When GaB4N4Sb in Imm2 is calculated with HISS, the mean atomic volume is 9.1 A^3/atom.

We ran SevenNet-0 (machine-learned potential) on tetragonal Y<sub>5</sub>Ga in P4/mmm and found that its elastic constant C<sub>44</sub> is 5.01 GPa, its Voigt-Reuss-Hill Poisson ratio ν<sub>VRH</sub> is 0.431, its longitudinal acoustic velocity (polycrystalline average) is 3.320 km s⁻¹, its v<sub>t</sub> (polycrystal) is 1.154 km s⁻¹ and its Debye characteristic temperature from elastic data is 126.1 K.